{"formula": "half-Heusler MgPtSb", "case": "at the r2SCAN equilibrium geometry", "xc": "r2SCAN + Boltzmann transport with a constant relaxation time", "remark": "this method missed its lab check on Hall coefficients for a constant mean free path", "ordinary weak-field Hall coefficient at 295 K (negative if electron-like) [×10⁻¹⁰ m³/C]": 1.78}
{"formula": "the gas-phase reaction AsMe2(OH) → AsMe2 + OH", "xc": "PBE0-D3(BJ)", "remark": "not checked against measurements", "bond dissociation enthalpy at 298 K [kJ/mol]": 341.5, "reaction entropy at 298 K and 1 bar [J/(mol K)]": 152}
{"formula": "OH/H-terminated Si0.5Ge0.5(100) (OH on Si and H on Ge in each dimer, alternating sides of the row)", "case": "etch step (*Ge)(*GeH)(*Si)Si(OH) + HBr(g) → (*Ge)(*GeH)(*Si)SiBr + H2O(g) (HBr replacing OH), Si site, nearest neighbors before the step: O 1.66 Å, Si 2.36 Å, Ge 2.40 Å, Ge 2.47 Å, bond broken: 1.66 Å, cell area: 1.22 nm²", "xc": "HSE06-D3(BJ)//r2SCAN+rVV10 with a ωB97M-V cluster correction", "remark": "not checked against measurements; one random arrangement of the alloy", "adsorption energy before reaction (negative if bound) [eV]": -0.41, "reaction energy (from the separated reactants to the separated products) [eV]": -0.35, "reaction energy (from the separated reactants to the adsorbed products, before desorption) [eV]": -0.73, "desorption energy of the gaseous product [eV]": 0.38}
{"formula": "isolated neutral Fe–Sn diatomic system", "case": "lowest unrestricted SCF solution located", "xc": "scalar-relativistic MP2", "remark": "less sure, as one determinant describes the pair poorly; unlike r2SCAN's", "net number of unpaired spins (1.2 Å apart)": 2, "net number of unpaired spins (1.5 Å apart)": 4, "net number of unpaired spins (1.8 Å apart)": 6}
{"formula": "β-ZrF4(-111) slab", "case": "reaction Zr(HCOO)* + 3 F* → Zr vacancy + ZrF3(HCOO)(g) at a top Zr atom (originally bonded to 6 F), lateral cell area of 1.80 nm²", "xc": "ωB97M-V//r2SCAN+rVV10", "remark": "not checked against measurements", "desorption energy of the etch product [eV]": 2.88}
{"formula": "Ir/Cu(2 ML)/Ir(111) with the overlayer pseudomorphic, single adatom", "xc": "transition-state theory on PBEsol", "remark": "not checked against measurements; the adatom is metastable, as it's lower once it enters or rearranges the surface; it's partly embedded in the top layer; the added element's arrangement is assumed; the prefactor is assumed, and may be tenfold off; only a scale, as the barrier is under 3 kT", "rate per path of exchange with a surface atom (25 °C) [s⁻¹]": 1.6e+12, "rate per path of exchange with a surface atom (100 °C) [s⁻¹]": 2.6e+12, "rate per path of exchange with a surface atom (250 °C) [s⁻¹]": 5e+12, "rate per path of exchange with a surface atom (400 °C) [s⁻¹]": 7.7e+12}
{"formula": "InGaZnO4", "sg": "P2/m", "case": "interstitial F, Ga and Zn ordered in rows, charge +2, spin 3/2, about Cs symmetry, nucleus: O with 1 Ga at 1.90 Å and 2 Zn at 2.03 Å, with the most spin", "xc": "HSE06 hybrid DFT", "net p spin on the atom (in its PAW sphere) [electrons]": 0.528}
{"formula": "interstitial H in amorphous Ga-Zn oxide (Ga:Zn = 2:1)", "case": "charge -1, with H bonded to Zn at 1.72 Å, Zn at 1.81 Å, Zn at 1.92 Å, and 2.60 Å from the nearest O", "xc": "r2SCAN meta-GGA", "remark": "a learned potential made the glass; this method's wavenumbers just missed their lab check", "highest harmonic wavenumber of H [cm-1]": 1438, "Bader charge of H [e]": -0.46}
{"formula": "the gas-phase dissociation WO2(OH)2 → WO(OH)2 + O", "xc": "B2GP-PLYP-D3(BJ)//ωB97X-D3(BJ)", "remark": "not checked against measurements", "bond dissociation energy at 0 K [eV]": 7.16}
{"formula": "WO2Br⁻(g) → WO2(g) + Br⁻(g)", "xc": "ωB97M-V//ωB97X-D3(BJ)", "remark": "not checked against measurements; spin-contaminated", "dissociation energy at 0 K [eV]": 3.52}
{"formula": "monoclinic HfO2(010) between TiN(001) electrodes with 3.7 more O per nm²", "case": "Ti atom (bonded to 4 N at 1.96 to 2.12 Å and 1 O at 2.09 Å; 3.2 Å from the defect's centre; in the electrode's outer plane) at Al on N's site (2.4 Å into the monoclinic HfO2(010) from the electrode's outer plane) in a stack", "xc": "r2SCAN meta-GGA", "remark": "one small model of the interface; includes a wider rearrangement of the stack; atoms move off their sites", "Bader charge of Ti (ground state) [e]": 1.77}
{"formula": "interstitial B atom beneath the Cu(111) surface", "case": "B areal density 2.0 nm⁻², energetically preferred site between 2.15 and 4.3 Å deep", "xc": "rev-vdW-DF2", "largest displacement of a host atom [Å]": 0.22, "strain energy of the host lattice [eV]": 0.60}
{"formula": "complex of Ti(C2H5)I3 with Zn(C2H5)I formed when TiI4 and Zn(C2H5)2 exchange ligands in the gas phase", "case": "singlet spin state", "xc": "ωB97X-D3(BJ)", "I-Zn Mayer bond order (shorter additional bond between the two reactants)": 0.47, "I-Zn distance (longer additional bond between the two reactants) [Å]": 2.83, "I-Zn Mayer bond order (longer additional bond between the two reactants)": 0.31, "total Hirshfeld charge on the first reactant's atoms [e]": -0.14}
{"formula": "sinoite (Si2N2O)", "case": "substitutional F on the O site neighboring a N vacancy, charge +1, spin 1/2, about C1 symmetry, nucleus: Si with 1 O at 1.62 Å and 3 N at 1.71 to 1.72 Å, 2.92 Å from the atom with the most spin", "xc": "PBEsol on HSE06 geometries", "remark": "this charge is never the stable one; the isotropic part lacks core polarization", "isotropic ²⁹Si hyperfine coupling a [MHz]": -20.5, "axial ²⁹Si hyperfine coupling b (A∥ = a + 2b) [MHz]": -1.77}
{"formula": "gas-phase negative ion formation via e⁻ + HNSi → NH⁻ + Si", "case": "parent molecule: iminosilylene", "xc": "PBE0-D3(BJ)//ωB97X-D3(BJ)", "remark": "not checked against measurements", "thermochemical threshold energy at 0 K [eV]": 6.02}
{"formula": "AlN(0001) surface terminated by NH2 on three quarters of the top Al and by NH3 on the remaining quarter", "case": "HfI4 adsorbed, lateral cell area: 1.00 nm²", "xc": "transition-state theory on HSE06-D3(BJ)//r2SCAN+rVV10", "remark": "not checked against measurements; the polar slab has an unscreened field", "Arrhenius activation energy of molecular desorption (250 °C) [eV]": 2.23, "log10 of the rate constant of molecular desorption in s⁻¹ (150 °C)": -7.2, "log10 of the rate constant of molecular desorption in s⁻¹ (250 °C)": -2.1, "log10 of the rate constant of molecular desorption in s⁻¹ (350 °C)": 1.3, "log10 of the rate constant of molecular desorption in s⁻¹ (450 °C)": 3.8}